Simulation summary

The reaction O-H* + Hf(NMe2)4 → O-Hf(NMe2)3* + HNMe2 (Hf(NMe2)4 = tetrakis(dimethylamido)hafnium) at a full inhibitor layer of bis(dimethylamino)dimethylsilane (bound by SiMe2(NMe2)2 + H* → SiC4H12N* + C2H7N; 0.7 per nm²) on methylated a-SiO₂ slab modeling SiOCH, bearing 2.8 Si-CH₃ groups and 1.4 OH groups per nm² (1.45 nm² cell, gas at 10 Pa) was studied in transition-state theory on r²SCAN+rVV10 (remark: not checked against measurements; from a constrained structure, not a true saddle; one patch of a glass that a learned potential made; the slab may have a lower form; the top may be a constrained point on the way into the layer; with estimated vibrations), where its log10 of net reaction events per site per second at 150 °C, disregarding competing reactions equals -3.3, its log10 of net reaction events per site per second at 250 °C, disregarding competing reactions equals -3.7 and its log10 of net reaction events per site per second at 350 °C, disregarding competing reactions equals -3.9.

The reaction [S]* + Ru(EtCp)2 → EtCp* + [S]Ru(EtCp) (Ru(EtCp)2 = bis(ethylcyclopentadienyl)ruthenium) at a full inhibitor layer of benzenethiol (bound by PhSH → C6H5* + S* + ½ H2; 1.9 per nm²) on clean Ru(0001) surface (1.57 nm² cell, gas at 10 Pa) was studied in transition-state theory on rev-vdW-DF2//r²SCAN+rVV10 (remark: not checked against measurements; from a constrained structure, not a true saddle; the separated products may be too high; with estimated vibrations), where its log10 of net reaction events per site per second at 150 °C, disregarding competing reactions equals -51.6, its log10 of net reaction events per site per second at 250 °C, disregarding competing reactions equals -41.2 and its log10 of net reaction events per site per second at 350 °C, disregarding competing reactions equals -34.1.

The reaction O-H* + HfCl4 → O-HfCl3* + HCl at a full inhibitor layer of bis(dimethylamino)dimethylsilane (bound by SiMe2(NMe2)2 + H* → SiC4H12N* + C2H7N; 2.0 per nm²), less one molecule per cell, on β-Si₃N₄(0001) with mixed OH/NH termination (6.0 and 6.0 groups per nm², respectively) (1.50 nm² cell, gas at 10 Pa) was studied in transition-state theory on ωB97M-V//r²SCAN+rVV10 (remark: not checked against measurements; from a constrained structure, not a true saddle; the slab has a lower form; with estimated vibrations), where its log10 of net reaction events per site per second at 150 °C, disregarding competing reactions equals -5.4, its log10 of net reaction events per site per second at 250 °C, disregarding competing reactions equals -1.9 and its log10 of net reaction events per site per second at 350 °C, disregarding competing reactions equals 0.3.

Within transition-state theory on r²SCAN+rVV10, the reaction CHO2* + H* → HCOOH at a full inhibitor layer of HCOOH (bound by HCOOH + OH* → CHO2* + H2O; 4.5 per nm²) on OH-terminated amorphous Al₂O₃ (7.2 OH nm⁻²) (1.11 nm² cell) (remark: this method missed its lab check on layers' densities and losses; one patch of a glass that a learned potential made; other bonds change too; the loss may only thin the layer; the slab has a lower form) is found to have a log10 of net reaction events per site per second at 150 °C, disregarding competing reactions of 0.1, a log10 of net reaction events per site per second at 250 °C, disregarding competing reactions of 3.0, a log10 of net reaction events per site per second at 350 °C, disregarding competing reactions of 4.8 and a log10 of net reaction events per site per second at 450 °C, disregarding competing reactions of 6.0.

The reaction MoCl5 → MoCl4* + Cl* at a full inhibitor layer of C6H6 (bound by C6H6 → C6H5* + ½ H2; 2.7 per nm²), less one molecule per cell, on bare W(110) (1.48 nm² cell, gas at 10 Pa) was studied in transition-state theory on optB88-vdW//r²SCAN+rVV10 (remark: not checked against measurements; from a constrained structure, not a true saddle; the product can fall back, so it assumes a further step that takes 1 s; with estimated vibrations), where its log10 of net reaction events per site per second at 250 °C, disregarding competing reactions equals 1.4, its log10 of net reaction events per site per second at 400 °C, disregarding competing reactions equals 1.3 and its log10 of net reaction events per site per second at 550 °C, disregarding competing reactions equals 1.2.

The reaction O-H* + HfCp(NMe2)3 → O-Hf(C5H5)(NMe2)2* + HNMe2 (HfCp(NMe2)3 = (cyclopentadienyl)tris(dimethylamido)hafnium) at a full inhibitor layer of bis(dimethylamino)dimethylsilane (bound by SiMe2(NMe2)2 + H* → SiC4H12N* + C2H7N; 1.7 per nm²), less one molecule per cell, on OH-terminated amorphous HfO₂ (6.7 OH nm⁻²) (1.19 nm² cell, gas at 10 Pa) was studied in transition-state theory on r²SCAN+rVV10 (remark: not checked against measurements; from a constrained structure, not a true saddle; one patch of a glass that a learned potential made; with estimated vibrations), where its log10 of net reaction events per site per second at 150 °C, disregarding competing reactions equals 2.5, its log10 of net reaction events per site per second at 250 °C, disregarding competing reactions equals 1.4 and its log10 of net reaction events per site per second at 350 °C, disregarding competing reactions equals 0.0.